Simulation summary

[r²SCAN+rVV10] triclinic C11H14O3 (P1): average Bader volume of C = 8.1 Å3, average Bader volume of H = 6.5 Å3, average Bader volume of O = 15.1 Å3
[r²SCAN+rVV10] monoclinic CsBiGeTe3 (P2_1/m): 5p orbital population per Cs atom (occupied states) = 6.0, occupied Cs 5p band centre relative to the VBM = -8.87 eV, 6s orbital population per Bi atom (occupied states) = 2.0, occupied Bi 6s band centre relative to the VBM = -10.48 eV, 6p orbital population per Bi atom (occupied states) = 2.5, 4s orbital population per Ge atom (occupied states) = 1.7
[r2SCAN meta-GGA] monoclinic Ca5Al2Si3O14 (C2/c): Pugh's ductility index (B/G) = 1.68, speed of sound (longitudinal) = 9.09 km/s, vt = 5.23 km/s, mean sound velocity vm = 5.81 km/s, Debye temperature TD = 792 K, minimum phonon thermal conductivity = 2.3 W m-1 K-1
[r2SCAN meta-GGA] tetragonal MnCo2Zn (P4/mmm): formation enthalpy = 0.01 eV per atom